DFT results

According to MACE-MPA-0+D3(BJ) (machine-learned potential), a two-dimensional (2D) nanosheet of In2Sb4Te9 (space group No. 8) (1-layer) has a formation energy from the elements of -0.09 eV atom⁻¹. At the MACE-MPA-0 (machine-learned potential) level, AlGa2AsTe2S (space group No. 8) shows a formation energy from the elements of -0.48 eV atom⁻¹.